Formula	Space group	Case	Theory	Remark	Vertical emission energy if radiative (electron capture at charge +6) [eV]
monoclinic HfO2	P21/c	P on O's site, on the O site with 3 Hf neighbours at a mean 2.08 Å, net spin 1 μB at charge +6 and 0 μB at charge +5, in a metastable form at charge +5	DFT-r2SCAN	it has rearranged away from the named sites; one charge is never the lowest (negative U); an unsure charge correction; such energies were too low in their lab check	1.90